DFT results

Task: estimate the r2SCAN result for the Fe$_{2}$Co (10-10) surface (#164) (6.9 Å film).
Answer: surface formation energy 2.90 J/m^2

Q: What does PBEsol give for the Mn$_{4}$FePtNi$_{4}$ (110) surface (#99) (4.1 Å film)?
A: The average nearest-neighbor distance is 2.402 angstrom, the slab thickness between the outermost nuclei is 2.454 angstrom and the minimum distance between any two atoms is 2.370 angstrom.

Task: estimate the rev-vdW-DF2 result for CaSnGeP$_{2}$ (#160).
Answer: photon energy at which the absorption coefficient reaches 10 μm⁻¹ 0.906 eV, reflectance R at λ = 589 nm 45.77 %, 589 nm extinction coefficient 1.506, refractive index at 193 nm 0.624 and 193 nm extinction coefficient 2.068

Task: estimate the HSE06 result for the Mn$_{3}$IrSi (110) surface (#198) (8.8 Å film) (remark: doubtful: it includes the strain energy of another functional's geometry).
Answer: surface formation energy 1.94 J/m^2

Task: estimate the r2SCAN result for SrRuRhP2 (I-4m2).
Answer: cell length a 3.964 angstrom, length of lattice vector c 11.82 angstrom, density 6.324 g cm⁻³, average nearest-neighbor distance 2.520 angstrom and minimum distance between any two atoms 2.325 angstrom

Q: What does r2SCAN+D3(BJ) give for a neutral Po-on-Sc antisite in ScPoBr (Pmmn) (24-atom cell)?
A: The mean outward displacement of first-shell atoms from the defect site is 0.211 angstrom and the displacement d$_{max}$ of the most displaced host atom is 0.321 angstrom.

Q: What does optPBE-vdW give for In on the Zn site (next to 4 Te) in ordered ZnSe$_{0.25}$Te$_{0.75}$ (#25) (1 in 16)?
A: The calculated widest band gap in the vicinity of the Fermi level is 0.835 eV and the calculated energy gap between occupied and unoccupied states is 0.000 eV.

Task: estimate the LDA result for In$_{2}$AlBSb$_{4}$ (#38).
Answer: mean density of states in a window of roughly ±0.4 eV centred on E$_{F}$ 0.099 states/eV per atom

Task: estimate the HLE16 result for the Sr$_{2}$CaO$_{3}$ (10-10) surface (#164) (12.3 Å film).
Answer: calculated band gap 1.62 eV

Q: What does r2SCAN give for Os$_{7}$Ru$_{2}$As$_{6}$ (#146)?
A: The cell volume per atom is 15.4 Å³ per atom.

Task: estimate the r2SCAN result for the Mg$_{4}$RhPd$_{2}$Au (11-20) surface (#166) (8.9 Å film).
Answer: work function 4.18 eV

Task: estimate the HSE06 result for the ScPt$_{2}$Zn$_{2}$Ga$_{2}$ (0001) surface (#166) (20.7 Å film).
Answer: mean density of states in a window of roughly ±0.2 eV centred on E$_{F}$ 0.366 states/eV per atom